Computed values

Crystal	Space group	Case	Method	Calculated band gap [eV]
Bi3Te4	Cmmm, No. 65	-	HSE06	0.00
Bi2SSe2	C2/m, No. 12	-	r²SCAN+D3(BJ)	0.62
BaMo2O6	P-31m	-	HSE06	0.00
(1 0 0) Sc2AlSi2 surface	P4/mbm, No. 127	d_slab = 16.4 Å	r2SCAN	0.00
CrSb3Se4S4	C2/m, No. 12	-	r²SCAN+rVV10+SOC	0.00
ordered Na0.5Li0.5CaInF6	P3, No. 143	-	GW (G₀W₀@HSE06)	8.67
Mn6FeCo5	Immm	(001) surface, 5.9 Å film	HSE06	0.00
Zr4BTe4	C2/m	(010) surface, 5.6 Å film	N12	0.00
(1 0 0) YCu4As2 surface	P42/mnm, No. 136	d_slab = 7.3 Å	PBEsol	0.00
(1 1 0) Y3NbRu4 surface	P4/mmm, No. 123	d_slab = 11.6 Å	HISS	0.00
(10-10) Sc4RuZnGa2 surface	R-3m, No. 166	d_slab = 4.0 Å	HSE06	0.00
Cu3BiS4	P-43m, No. 215	-	HSE06	0.00
TaSiTe	P4/nmm, No. 129	2D sheet, 2-layer-thick film	HSE06+D3(BJ)	0.00
Sr3Cu2In4	C2/m, No. 12	-	HSE06	0.00
YPt5Al2	I4/mmm	(100) surface, 6.1 Å film	HSE06	0.00
Ag2HfS2Se	C2/m, No. 12	-	HSE06	1.94